## SnPbCd₆Se₆Te₂ (space group Pm)
MACE-MPA-0 (machine-learned potential) results
remark: without LO-TO splitting
top zone-centre optical mode: 145 1/cm

## Zr3Bi2Sb (space group Cmcm)
DFT-PBEsol results
remark: without LO-TO splitting
top zone-centre optical mode: 207 1/cm

## CoFe₆ (space group R3̄m)
MACE-MPA-0 (machine-learned potential) results
remark: without LO-TO splitting
top zone-centre optical mode: 186 1/cm

## FePt₃Ni₄ (space group Immm)
PET-OMat-S (machine-learned potential) results
remark: without LO-TO splitting
top zone-centre optical mode: 244 1/cm